Within r2SCAN, a complex of an interstitial Cu atom and an Y-for-Hf substitution in monoclinic HfO<sub>2</sub> (P2<sub>1</sub>/c) is found to have a metastable (0/1−) level relative to the valence band maximum of 4.34 eV and a metastable (1−/2−) level relative to the valence band maximum of 4.03 eV.